We ran DFT-HSE06 on Te substituting for S in KCuS (Pnma) (1 in 8) and found that its substitutional energy is 0.7 eV.
We ran r²SCAN+rVV10+SOC on Hf substituting for Nb (site 1 of 2) in NbSe2 (P63/mmc) (1 in 12) (remark: doubtful: it includes the strain energy of another functional's geometry) and found that its substitutional energy is -1.3 eV.
We ran DFT-r2SCAN on a Sc_Mg center (site 2 of 2) in clinoenstatite-type MgGeO₃ (site fraction 1/8) (remark: doubtful) and found that its substitutional energy is -0.2 eV.
We ran PET-MAD-S 1.6+D3(BJ) (machine-learned potential) on Te substituting for As (site 1 of 3) in In5Al3P5As3 (P3m1) (1 in 9) and found that its substitutional energy is 0.2 eV.
We ran PET-OMat-S (machine-learned potential) on a Sn_In center in In₂CdSe₄ (No. 141) (site fraction 1/8) and found that its substitutional energy is 0.6 eV.
When an Os_Ru center in In₂RuMg (No. 63) (site fraction 1/6) is calculated with DFT-r2SCAN, the substitutional energy is 0.8 eV.
When a Li_Cu center in Cu₂Pt₃ (No. 164) (site fraction 1/14) is calculated with r²SCAN+SOC (remark: doubtful: it includes the strain energy of another functional's geometry), the substitutional energy is -0.9 eV.
When a Ni_Mn center in MnMg₃O₄ (No. 65) (site fraction 1/8) is calculated with r²SCAN+rVV10, the substitutional energy is 1.4 eV.
When a S_Se center in chalcopyrite InCuSe₂ (No. 122) (site fraction 1/16) is calculated with SevenNet-0 (machine-learned potential), the substitutional energy is -0.1 eV.
We ran DFT-PBEsol on Si substituting for Sb in CsKAgSb (P21/m) (1 in 8) and found that its substitutional energy is 2.0 eV.
When a Ni_Rh center (site 2 of 2) in AlRh₆V (No. 123) (site fraction 1/24) is calculated with AM05 (remark: doubtful: it includes the strain energy of another functional's geometry), the substitutional energy is 0.2 eV.
When a Sn_Sb center in Ba₂SbTe₅ (No. 107) (site fraction 1/4) is calculated with DFT-r2SCAN (remark: doubtful), the substitutional energy is -0.2 eV.
When a Ga_Sn center in SnBi₂CaO₆ (No. 146) (site fraction 1/4) is calculated with DFT-PBEsol, the substitutional energy is 1.2 eV.
We ran r²SCAN+SOC on a Pb_In center (6-fold site) in In₃Pd₂ (No. 164) (site fraction 1/18) (remark: doubtful: it includes the strain energy of another functional's geometry) and found that its substitutional energy is 1.0 eV.
We ran DFT-PBEsol on a Ga_Sb center in Hf₄SbAs₂P (No. 187) (site fraction 1/4) (remark: doubtful) and found that its substitutional energy is 0.9 eV.
We ran DFT-PBEsol on a Mn_V center in VTi₄N₄ (No. 87) (site fraction 1/4) and found that its substitutional energy is 1.1 eV.
We ran DFT-HSE06 on I substituting for Te (4-fold site) in V4AgTe8 (I-4m2) (1 in 16) (remark: doubtful: the cell isn't fully relaxed) and found that its substitutional energy is -0.5 eV.
We ran PET-OMat-S+D3(BJ) (machine-learned potential) on P substituting for Si in Na4MgSi2Se6 (C2) (1 in 4) and found that its substitutional energy is 1.5 eV.
When Lu substituting for Ba (8-fold site) in Ba3SiO5 (I4/mcm) (1 in 12) is calculated with DFT-r2SCAN, the substitutional energy is 1.3 eV.
When a Nb_Hf center in HfS₃ (No. 11) (site fraction 1/12) is calculated with r²SCAN+D3(BJ)-ATM (remark: doubtful), the substitutional energy is 2.0 eV.
We ran DFT-PBEsol on Sr substituting for Ca in CaLaPd5P2 (P4/mmm) (1 in 4) and found that its substitutional energy is 0.7 eV.
When a Ni_Cu center in CuPdF₆ (No. 148) (site fraction 1/4) is calculated with DFT-PBEsol, the substitutional energy is -0.7 eV.
We ran DFT-PBEsol on Te substituting for Sb (site 1 of 7) in In7GaAsSb7 (Cm) (1 in 21) (remark: doubtful) and found that its substitutional energy is -0.1 eV.
We ran DFT-HSE06 on a Ta_Nb center in NbHf₃N₄ (No. 166) (site fraction 1/4) (remark: doubtful: it includes the strain energy of another functional's geometry) and found that its substitutional energy is 0.2 eV.
When a Sn_Ga center (site 2 of 3) in AlGa₂Sb₃ (No. 25) (site fraction 1/8) is calculated with r²SCAN+D3(BJ)-ATM (remark: doubtful), the substitutional energy is 1.1 eV.
When Mg substituting for In (site 1 of 8) in In2PAs (Cm) (1 in 16) is calculated with DFT-HSE06 (remark: doubtful: it includes the strain energy of another functional's geometry), the substitutional energy is 0.5 eV.
We ran DFT-r2SCAN on Sr substituting for Ba in Ba2AuGa3Al4 (P-4m2) (1 in 8) and found that its substitutional energy is 0.0 eV.
When a Pt_Au center in AgAuRhY (No. 47) (site fraction 1/8) is calculated with DFT-r2SCAN (remark: doubtful), the substitutional energy is -0.9 eV.
When a Se_P center (site 4 of 8) in GaIn₃P₄ (No. 160) (site fraction 1/24) is calculated with DFT-HSE06, the substitutional energy is 0.5 eV.
We ran DFT (LDA) on a Zn_Al center (site 1 of 2) in AlGa₃N₃As (No. 8) (site fraction 1/4) (remark: doubtful: it includes the strain energy of another functional's geometry) and found that its substitutional energy is 1.6 eV.
When Ge substituting for Si (site 1 of 5) in CoNi4Si10 (C2/m) (1 in 30) is calculated with r²SCAN+SOC (remark: doubtful: it includes the strain energy of another functional's geometry), the substitutional energy is 0.6 eV.
When an Ir_Si center in Mn5Si3-type Y₅Si₃ (site fraction 1/12) is calculated with PET-OMat-S (machine-learned potential), the substitutional energy is 0.3 eV.